Task: estimate the HSE06 on r²SCAN geometries result for a Zn atom (bonded to 4 O; 3.84 Å from the defect) at an O vacancy (charge 0; the missing O was bonded to 2 In and 2 Zn; nearest metals Zn at 1.7 Å, Zn at 1.8 Å, In at 2.4 Å, In at 2.7 Å and Zn at 2.7 Å) in amorphous 5:1:3 indium-gallium-zinc oxide (remark: such values missed their lab check; a learned potential made the glass).
Answer: nuclear quadrupole coupling constant C_Q of ⁶⁷Zn -31.4 MHz

Task: estimate the LAK on r²SCAN geometries result for a Zn atom (bonded to 4 O; 2.82 Å from the defect) at interstitial H (charge +1; as a hydroxyl; nearest metals In at 2.6 Å, In at 2.7 Å, Zn at 2.8 Å, Zn at 3.0 Å and In at 3.1 Å) in a-InGaZnO₄ (low density, 5.53 g/cc) (remark: such values missed their lab check; a learned potential made the glass).
Answer: nuclear quadrupole coupling constant C_Q of ⁶⁷Zn 20.4 MHz

Q: What does DFT (r2SCAN) give for a Zn atom (bonded to 4 O; 3.59 Å from the defect) at an O vacancy (charge +2; the missing O was bonded to 2 In and 1 Zn; nearest metals In at 2.3 Å, Zn at 2.3 Å, In at 2.7 Å, Zn at 2.8 Å and Zn at 2.9 Å) in amorphous indium zinc oxide with an atomic In:Zn ratio of 1:3 (remark: such values missed their lab check; a learned potential made the glass)?
A: The nuclear quadrupole coupling constant C_Q of ⁶⁷Zn is -15.0 MHz and the electric-field-gradient (EFG) asymmetry η is 0.49.

Task: estimate the LAK on r²SCAN geometries result for a Zn atom (bonded to 3 O; to 4 O without the defect; 2.75 Å from the defect) at an O vacancy holding one H (charge -1; as H on metal; the missing O was bonded to 4 Zn; nearest metals Zn at 1.8 Å, Zn at 1.9 Å, Zn at 2.1 Å, Zn at 2.7 Å and Zn at 3.1 Å) in amorphous indium zinc oxide with an atomic In:Zn ratio of 1:5 (remark: such values missed their lab check; a learned potential made the glass; it may ionize in a larger cell; metals trap two of the electrons, and in HSE06 such forms are almost never as stable as charge +1).
Answer: nuclear quadrupole coupling constant C_Q of ⁶⁷Zn 54.3 MHz

Q: What does LAK on r²SCAN geometries give for a Zn atom (bonded to 4 O; 3.48 Å from the defect) at an O vacancy (charge +2; the missing O was bonded to 1 In and 2 Ga; nearest metals Ga at 2.2 Å, In at 2.3 Å, Ga at 2.4 Å, Ga at 3.4 Å and Zn at 3.5 Å) in amorphous 2:3:1 indium-gallium-zinc oxide (remark: such values missed their lab check; a learned potential made the glass)?
A: The nuclear quadrupole coupling constant C_Q of ⁶⁷Zn is 29.6 MHz.

Q: What does HSE06 on r²SCAN geometries give for a Zn atom (bonded to 4 O; 3.92 Å from the defect) at an O vacancy (charge 0; the missing O was bonded to 1 In, 1 Ga and 2 Zn; nearest metals Zn at 1.6 Å, In at 1.9 Å, Zn at 2.3 Å, Ga at 2.5 Å and Zn at 3.2 Å) in amorphous 1:1:2 indium-gallium-zinc oxide (remark: such values missed their lab check; a learned potential made the glass; it may ionize in a larger cell; includes a lasting rearrangement of the glass)?
A: The nuclear quadrupole coupling constant C_Q of ⁶⁷Zn is -14.6 MHz.

Task: estimate the DFT (r2SCAN) result for a Zn atom (bonded to 4 O; 3.25 Å from the defect) at an O vacancy holding one H (charge -1; as H on metal; the missing O was bonded to 2 In, 1 Ga and 1 Zn; nearest metals Ga at 1.9 Å, Zn at 1.9 Å, In at 2.1 Å, In at 2.3 Å and In at 3.7 Å) in amorphous 3:1:2 indium-gallium-zinc oxide (remark: such values missed their lab check; a learned potential made the glass; metals trap two of the electrons, and in HSE06 such forms are almost never as stable as charge +1).
Answer: nuclear quadrupole coupling constant C_Q of ⁶⁷Zn -20.1 MHz and electric-field-gradient (EFG) asymmetry η 0.85

Q: What does HSE06 on r²SCAN geometries give for a Zn atom (bonded to 4 O; 3.48 Å from the defect) (the higher in coupling of 2 such) at an O vacancy (charge 0; the missing O was bonded to 3 Ga; nearest metals Ga at 1.4 Å, Ga at 1.7 Å, Ga at 1.9 Å, Zn at 3.5 Å and Zn at 3.5 Å) in amorphous 1:3:2 indium-gallium-zinc oxide (remark: such values missed their lab check; a learned potential made the glass)?
A: The nuclear quadrupole coupling constant C_Q of ⁶⁷Zn is 17.5 MHz.

Q: What does DFT (r2SCAN) give for a Zn atom (bonded to 4 O; 3.87 Å from the defect) at interstitial H (charge +1; as a hydroxyl; nearest metals Zn at 2.4 Å, In at 2.5 Å, Zn at 2.6 Å, In at 2.7 Å and Zn at 2.7 Å) in amorphous In-Zn oxide (In:Zn = 1:1) (remark: such values missed their lab check; a learned potential made the glass; includes a lasting rearrangement of the glass)?
A: The nuclear quadrupole coupling constant C_Q of ⁶⁷Zn is -13.1 MHz and the electric-field-gradient (EFG) asymmetry η is 0.54.

Task: estimate the HSE06 on r²SCAN geometries result for a Zn atom (neighbours O at 1.99, 2.05, 2.06 and 2.21 Å; H at 1.72 Å; nearest metal Zn at 2.91 Å; 1.72 Å from the defect) at interstitial H (charge -1; as H on metal; nearest metals Zn at 1.7 Å, Zn at 1.8 Å, Ga at 2.5 Å, Zn at 3.1 Å and Ga at 3.3 Å) in amorphous gallium zinc oxide with an atomic Ga:Zn ratio of 1:1 (remark: such values missed their lab check; a learned potential made the glass; usually not the lowest form at this charge).
Answer: nuclear quadrupole coupling constant C_Q of ⁶⁷Zn 24.3 MHz and electric-field-gradient (EFG) asymmetry η 0.11

Task: estimate the DFT (r2SCAN) result for a Zn atom (bonded to 4 O at 1.92 to 2.06 Å) in amorphous gallium zinc oxide with an atomic Ga:Zn ratio of 1:5 (defect-free, quenched sample 1) (remark: such values missed their lab check; a learned potential made the glass).
Answer: nuclear quadrupole coupling constant C_Q of ⁶⁷Zn 23.5 MHz and electric-field-gradient (EFG) asymmetry η 0.55

Task: estimate the LAK on r²SCAN geometries result for a Zn atom (bonded to 4 O at 1.96 to 2.03 Å) in amorphous 4:2:3 indium-gallium-zinc oxide (defect-free, quenched sample 5) (remark: such values missed their lab check; a learned potential made the glass).
Answer: nuclear quadrupole coupling constant C_Q of ⁶⁷Zn -13.1 MHz

Q: What does LAK on r²SCAN geometries give for a Zn atom (bonded to 4 O at 1.91 to 2.10 Å) in amorphous 1:2:1 indium-gallium-zinc oxide (defect-free, quenched sample 4) (remark: such values missed their lab check; a learned potential made the glass)?
A: The nuclear quadrupole coupling constant C_Q of ⁶⁷Zn is -26.6 MHz.

Q: What does r²SCAN with semicore states give for a Zn atom (bonded to 4 O at 1.95 to 2.00 Å) in amorphous indium zinc oxide with an atomic In:Zn ratio of 2:1 (defect-free, quenched sample 2) (remark: such values missed their lab check; a learned potential made the glass)?
A: The nuclear quadrupole coupling constant C_Q of ⁶⁷Zn is -18.6 MHz.

Task: estimate the DFT (r2SCAN) result for a Zn atom (bonded to 4 O and 1 H; to 4 O without the defect; 1.77 Å from the defect) at interstitial H (charge -1; as H on metal; nearest metals Zn at 1.7 Å, Zn at 1.7 Å, Zn at 1.8 Å, Zn at 2.8 Å and In at 3.2 Å) in amorphous indium zinc oxide with an atomic In:Zn ratio of 1:2 (remark: such values missed their lab check; a learned potential made the glass; it may ionize in a larger cell; usually not the lowest form at this charge).
Answer: nuclear quadrupole coupling constant C_Q of ⁶⁷Zn -18.7 MHz and electric-field-gradient (EFG) asymmetry η 0.56

Q: What does LAK on r²SCAN geometries give for a Zn atom (bonded to 4 O; 3.71 Å from the defect) at an O vacancy (charge 0; the missing O was bonded to 4 Zn; nearest metals Zn at 1.6 Å, Zn at 1.7 Å, Zn at 1.8 Å, Zn at 1.9 Å and Zn at 2.7 Å) in amorphous 1:3:6 indium-gallium-zinc oxide (remark: such values missed their lab check; a learned potential made the glass)?
A: The nuclear quadrupole coupling constant C_Q of ⁶⁷Zn is 26.3 MHz.